Simulation summary

Compound, Case, Functional, Remark, Vertical ionization potential [eV], Adiabatic IE with rearrangement upon ionization [eV], Vertical EA [eV]
gaseous CoOBr2, name: dibromooxocobalt, r2SCAN-D4//ωB97X-D3(BJ), not checked against measurements, 10.26, 9.99, 3.32